First-principles data

DFT-PBEsol gives NiAg4 [I4/mmm] a heat of formation of 0.11 eV per atom.
DFT-r2SCAN gives SiW2AlC2 [P63/mmc, No. 194] a volume per atom of 11.4 Å3/atom.
r2SCAN+D3(BJ) predicts that Bi6S2Te7 [C2/m, No. 12] has a lattice parameter along the a axis of 20.90 Å, a cell parameter along the b axis of 4.312 Å, a c of 14.27 Å, a density ρ of 7.366 g cm⁻³, a mean nearest-neighbour distance of 2.960 Å and a lattice angle β of the conventional cell of 129.2 degrees.
mBJ predicts that silicon carbide (SiC) [P3m1, No. 156] has a median optical transition energy of 8.425 eV.
DFT-PBEsol gives Co7Cu [Fm-3m] a heat of formation of 0.08 eV per atom.
DFT-r2SCAN predicts that MgZr2Pt9 [P4/mmm] (on the lattice of MgTi2Pt9) has a near-Fermi-level density of states (DOS, window half-width ≈ 0.4 eV) of 0.474 states/eV per atom.
DFT-r2SCAN predicts that intermetallic Ta5Mn4Ni [P4/mmm, No. 123] (at 16 GPa) has a reflectivity at 589 nm of 54.83 % and a refractive index at 193 nm of 1.586.
r2SCAN+rVV10 gives intermetallic Fe2PtAl3 [P4/mmm, No. 123] a near-Fermi-level density of states (DOS, window half-width ≈ 0.2 eV) of 0.664 states/eV per atom, a DOS spin polarization near E_F of -39.01 % and a max. atomic spin moment m_s of 0.173 μB.